| formula | system | method | remark | Arrhenius desorption activation energy of the intact molecule at 250 °C [eV] | log10(k_des/s⁻¹) for molecular desorption at 150 °C | log10(k_des/s⁻¹) for molecular desorption at 250 °C | log10(k_des/s⁻¹) for molecular desorption at 350 °C | log10(k_des/s⁻¹) for molecular desorption at 450 °C |
|---|---|---|---|---|---|---|---|---|
| methylated amorphous SiO2 (a model of SiOCH), with 2.8 Si-CH3 and 1.4 OH per nm² | Ge2H6 adsorbed, 1.45 nm² cell | transition-state theory on ωB97M-V//r2SCAN+rVV10 | not checked against measurements; one patch of a glass that a learned potential made; the slab may have a lower form | 0.38 | 11.2 | 12.1 | 12.6 | 13.0 |